DFT results

When ordered HgGe0.5Si0.5O3 (Pmn2_1) is calculated with DFT-r2SCAN, the theoretical density is 6.83 g/cm^3, the formation energy with respect to competing phases is 50 meV per atom and the cohesive energy (E_coh) is 4.21 eV/atom.
When LiV2Br6 (P312) is calculated with r2SCAN+U, the theoretical density is 4.46 g/cm^3 and the formation energy with respect to competing phases is 83 meV per atom.
We ran r2SCAN+rVV10 on Na2RuIrO6 (P21/c) and found that its theoretical density is 6.88 g/cm^3, its formation energy with respect to competing phases is 52 meV per atom, its cohesive energy (E_coh) is 4.65 eV/atom and its Fermi-level density of states is 0.33 per eV per atom.
When LaCrSe3 (Pnma) is calculated with DFT-r2SCAN, the theoretical density is 6.23 g/cm^3, the formation energy with respect to competing phases is -13 meV per atom and the cohesive energy (E_coh) is 4.60 eV/atom.
We ran DFT-PBE on A15 Mo3Ga (Pm-3n) and found that its theoretical density is 9.71 g/cm^3, its formation energy with respect to competing phases is -122 meV per atom, its cohesive energy (E_coh) is 5.55 eV/atom and its Fermi-level density of states is 0.48 per eV per atom.
When CuTeSeBr (P2_1/c) is calculated with r2SCAN+rVV10, the theoretical density is 5.41 g/cm^3, the formation energy with respect to competing phases is 12 meV per atom and the cohesive energy (E_coh) is 2.96 eV/atom.
We ran r2SCAN+U on MnFe2O2F4 (Pbcn) and found that its theoretical density is 4.45 g/cm^3 and its formation energy with respect to competing phases is -11 meV per atom.
We ran DFT-r2SCAN on Nb2Ni3ZnSn3 (I-4m2) and found that its theoretical density is 8.20 g/cm^3, its formation energy with respect to competing phases is 26 meV per atom, its cohesive energy (E_coh) is 4.48 eV/atom and its Fermi-level density of states is 0.16 per eV per atom.